Calculated properties

We ran PET-OMat-S (machine-learned potential) on monoclinic ordered Al0.5In0.5As0.25Sb0.75 in #5 and found that its E_f is -0.17 eV/atom.
We ran r2SCAN meta-GGA on Zr2NiIn in P4/mmm and found that its E_f is -0.35 eV/atom.
When monoclinic ordered CaZnSi0.5Ge0.5 in #12 is calculated with vdW-DF3-opt1 (remark: doubtful: it includes the strain energy of another functional's geometry), the E_f is -0.56 eV/atom.
When tetragonal MoNiCu in #107 is calculated with AM05, the E_f is 0.07 eV/atom.